## Sr4WSnO8 [P4/mmm]
mBEEF results
R(589 nm): 5.635 %
n(589 nm): 1.621
extinction coefficient k at 589 nm: 0.038
n(193 nm): 2.137
extinction coefficient k at 193 nm: 0.543

## NiAuAl4 [P3m1]
PBEsol results
R(589 nm): 72.08 %
n(589 nm): 2.534
extinction coefficient k at 589 nm: 4.880
n(193 nm): 0.720
extinction coefficient k at 193 nm: 2.047

## BeHg3TeS3 [Amm2]
PBEsol+D3(BJ) results
R(589 nm): 31.93 %
n(589 nm): 3.372
extinction coefficient k at 589 nm: 0.837
n(193 nm): 2.049
extinction coefficient k at 193 nm: 1.896

## Ga3Al3N4Sb2 [P3m1]
r2SCAN results
remark: doubtful
R(589 nm): 73.41 %
n(589 nm): 0.945
extinction coefficient k at 589 nm: 3.229
extinction coefficient k at 193 nm: 1.577

## VZrCN [P4mm]
OFR2 results
R(589 nm): 42.29 %
n(589 nm): 2.764
extinction coefficient k at 589 nm: 2.234
n(193 nm): 2.054
extinction coefficient k at 193 nm: 1.918

## CdHg2S3 [Cc]
PBEsol results
R(589 nm): 27.54 %
n(589 nm): 3.048
extinction coefficient k at 589 nm: 0.664
n(193 nm): 2.006
extinction coefficient k at 193 nm: 1.405

## V6GePb [Pm-3], at a pressure of 6 GPa
r2SCAN results
R(589 nm): 59.92 %
n(193 nm): 1.933
extinction coefficient k at 193 nm: 2.054

## HfGeO4 [Cmmm]
HSE06+BSE results
R(589 nm): 12.68 %
n(589 nm): 2.106

## Ta8SeS3 [I4mm], at 3 GPa
r2SCAN+D3(BJ) results
R(589 nm): 53.93 %
n(589 nm): 2.749
extinction coefficient k at 589 nm: 3.133
n(193 nm): 2.165
extinction coefficient k at 193 nm: 2.624

## 3R-NbS2, at a pressure of 4 GPa
r2SCAN+D3(BJ) results
R(589 nm): 25.81 %
n(589 nm): 3.021
extinction coefficient k at 589 nm: 0.345
n(193 nm): 1.996
extinction coefficient k at 193 nm: 2.356

## Hf2V6SiGe3 [C2], using the Hf2Ta6SiGe3 cell parameters
PBEsol results
R(589 nm): 52.70 %
n(589 nm): 3.141
extinction coefficient k at 589 nm: 3.069
n(193 nm): 1.567
extinction coefficient k at 193 nm: 2.467

## ZrS2 [P6_3/mmc]
LDA results
R(589 nm): 24.04 %
n(589 nm): 2.538
extinction coefficient k at 589 nm: 0.921
n(193 nm): 2.063
extinction coefficient k at 193 nm: 2.034
experiment: ZrS2 (P-3m1): refractive index 1.74 (along c)

## chalcopyrite AgInSe2 [I-42d], +2.4% uniaxial strain along [001]
LDA results
R(589 nm): 31.94 %
n(589 nm): 2.989
extinction coefficient k at 589 nm: 1.287
n(193 nm): 1.724
extinction coefficient k at 193 nm: 2.009
experiment: unstrained AgInSe2 (chalcopyrite, I-42d): refractive index 2.62 (at 10600 nm)

## Pd3Au3In2 [Pmmm], -1.5% uniaxial strain parallel to [001]
PBEsol results
R(589 nm): 61.08 %
n(589 nm): 2.335
extinction coefficient k at 589 nm: 3.588
extinction coefficient k at 193 nm: 1.802

## Rh2CoNiAl4 [P4/mmm]
r2SCAN results
R(589 nm): 46.75 %
n(589 nm): 2.634
extinction coefficient k at 589 nm: 2.565
n(193 nm): 2.217
extinction coefficient k at 193 nm: 1.926

## MnOs6Al5 [Cmmm]
r2SCAN results
R(589 nm): 49.67 %
n(589 nm): 2.255
extinction coefficient k at 589 nm: 2.707
n(193 nm): 1.732
extinction coefficient k at 193 nm: 1.644

## RbCd4Bi3 [P4/mmm]
PBEsol+D3(BJ) results
R(589 nm): 53.90 %
n(589 nm): 4.065
extinction coefficient k at 589 nm: 3.101
n(193 nm): 0.546
extinction coefficient k at 193 nm: 1.782

## CaSc2CSn [P4/mmm]
r2SCAN results
R(589 nm): 46.36 %
n(589 nm): 3.720
extinction coefficient k at 589 nm: 2.337
n(193 nm): 1.320
extinction coefficient k at 193 nm: 1.772

## Pd5PbAs [P4/mmm]
r2SCAN+rVV10 results
R(589 nm): 62.95 %
n(589 nm): 2.818
extinction coefficient k at 589 nm: 3.981
n(193 nm): 1.588
extinction coefficient k at 193 nm: 1.730

## Au6Al [R-3], at a pressure of 15 GPa
PBEsol results
R(589 nm): 78.97 %
extinction coefficient k at 589 nm: 3.578
n(193 nm): 1.546
extinction coefficient k at 193 nm: 1.531

## TaW5Mo4 [P4/mmm]
rSCAN results
R(589 nm): 57.56 %
n(589 nm): 3.633
extinction coefficient k at 589 nm: 3.575
n(193 nm): 1.170
extinction coefficient k at 193 nm: 3.380

## SrAuNiBiSb [P4/nmm]
r2SCAN results
R(589 nm): 44.76 %
extinction coefficient k at 589 nm: 2.415
n(193 nm): 1.296
extinction coefficient k at 193 nm: 1.958

## Zn3S2Se [P6_3mc], at a pressure of 2 GPa
G0W0+BSE results
R(589 nm): 19.57 %
n(589 nm): 2.587

## Au3Ge [Pmmn]
PBEsol results
R(589 nm): 67.27 %
extinction coefficient k at 589 nm: 4.468
extinction coefficient k at 193 nm: 1.868

## Cu6SiGe [Pmm2], -3% uniaxial strain parallel to [100]
BEEF-vdW results
R(589 nm): 49.84 %
n(589 nm): 3.034
extinction coefficient k at 589 nm: 2.815
n(193 nm): 1.438
extinction coefficient k at 193 nm: 2.023

## CaMnO2 [P4/mmm]
r2SCAN results
remark: not the ground state
R(589 nm): 14.21 %
n(589 nm): 1.798
extinction coefficient k at 589 nm: 0.745
n(193 nm): 1.721
extinction coefficient k at 193 nm: 0.864

## CrCo2PdN [P4/mmm], +1.6% uniaxial strain parallel to [001]
r2SCAN results
R(589 nm): 52.49 %
n(589 nm): 2.899
extinction coefficient k at 589 nm: 3.034
n(193 nm): 1.454
extinction coefficient k at 193 nm: 1.784

## CuPtCo2O4 [P2/m]
PBEsol results
R(589 nm): 47.73 %
n(589 nm): 3.222
n(193 nm): 1.607

## Y2CoNi4Si3 [P-4m2], -2% uniaxial strain parallel to [100]
r2SCAN results
R(589 nm): 55.45 %
n(589 nm): 2.546
extinction coefficient k at 589 nm: 3.207
n(193 nm): 1.824
extinction coefficient k at 193 nm: 1.756

## AgCu2I4 [P-42m], at 1 GPa
r2SCAN results
R(589 nm): 8.174 %
n(589 nm): 1.790
extinction coefficient k at 589 nm: 0.115
n(193 nm): 2.472
extinction coefficient k at 193 nm: 1.142

## BaAg2GeSSe3 [Cm]
PBEsol results
R(589 nm): 30.91 %
n(589 nm): 3.344
extinction coefficient k at 589 nm: 0.698
n(193 nm): 1.700
extinction coefficient k at 193 nm: 2.011

## Sr3TiFe2O9 [P4/mmm], -1.6% uniaxial strain along [110]
PBEsol results
R(589 nm): 36.55 %
n(589 nm): 2.272
extinction coefficient k at 589 nm: 1.902
n(193 nm): 1.522
extinction coefficient k at 193 nm: 0.622